First-principles data

We ran DFT-r2SCAN on the (101) facet of westerveldite (AsFe) (terminated by As over Fe2As) and found that its site-projected magnetic moment of the outermost Fe atoms is 2.67 μ_B.
When CoS4Ti2 (001) (space group C2/m) (terminated by S over Ti) is calculated with DFT-r2SCAN, the site-projected magnetic moment of the outermost Co atoms is 1.79 μ_B.
When SV (11-20) (space group P6_3/mmc) (terminated by S over V) is calculated with DFT-r2SCAN, the site-projected magnetic moment of the outermost V atoms is 2.03 μ_B.
We ran r2SCAN+U+rVV10 on C3H9Cl3MnN2O2 (100) (space group Pca2_1) (terminated by H over H) and found that its site-projected magnetic moment of the outermost Mn atoms is 4.27 μ_B.
We ran DFT-r2SCAN on GdFeO3-type O3RuSr (100) (terminated by 2 O over Sr) and found that its site-projected magnetic moment of the outermost Ru atoms is 1.06 μ_B.
When the (101) surface of Ba2MnS3 (space group Pnma) (ending in Ba over 2 S and BaS) is calculated with r2SCAN+rVV10, the site-projected magnetic moment of the outermost Mn atoms is 4.07 μ_B.
We ran DFT-r2SCAN on the (10-17) surface of TmFe2O4 (space group R-3m) (ending in O over half a plane of Fe and O) (remark: 4f moments left out) and found that its site-projected magnetic moment of the outermost Fe atoms is 3.52 μ_B.
We ran DFT-r2SCAN on CuNi (001) (space group Pmmn) (terminated by Cu over Ni) and found that its site-projected magnetic moment of the outermost Ni atoms is 0.63 μ_B.
We ran DFT-r2SCAN on Ag2AlF6 (011) (space group P2_1/c) (terminated by F over AgF, F and AgF2) and found that its site-projected magnetic moment of the outermost Ag atoms is 0.26 μ_B.
When Nd4Ni3O8 (105) (space group I4/mmm) (terminated by a half-occupied layer of Nd2O over Ni) is calculated with r2SCAN+U (remark: 4f moments left out), the site-projected magnetic moment of the outermost Ni atoms is 0.89 μ_B.
We ran DFT-r2SCAN on FeMoV4 (100) (space group P4/mmm) (terminated by a half-occupied layer of V2Mo over V2Fe) and found that its site-projected magnetic moment of the outermost V atoms is 2.09 μ_B and its site-projected magnetic moment of the outermost Fe atoms is 2.59 μ_B.
We ran DFT-r2SCAN on B4Ce2Ni5 (110) (space group C2/m) (terminated by B over Ni) and found that its site-projected magnetic moment of the outermost Ce atoms is 0.87 μ_B.
We ran r2SCAN+U on huntite-type B4CeO12Sc3 (01-12) (terminated by a half-occupied layer of O over ScB, a half-occupied layer of O and O) and found that its site-projected magnetic moment of the outermost Ce atoms is 0.93 μ_B.
When FeIrO6Zn (10-12) (space group P-31c) (terminated by O over 2 O, O and FeIr) is calculated with DFT-r2SCAN, the site-projected magnetic moment of the outermost Fe atoms is 2.72 μ_B and the site-projected magnetic moment of the outermost Ir atoms is 0.47 μ_B.
We ran DFT-r2SCAN on FeO6RuSn (100) (space group P4_2nm) (terminated by 3 O over FeSnRu) and found that its site-projected magnetic moment of the outermost Fe atoms is 3.55 μ_B and its site-projected magnetic moment of the outermost Ru atoms is 0.09 μ_B.
We ran DFT-r2SCAN on the (30-1) surface of CeY3S6 (space group P21/m) (ending in S over 2 S) and found that its site-projected magnetic moment of the outermost Ce atoms is 0.98 μ_B.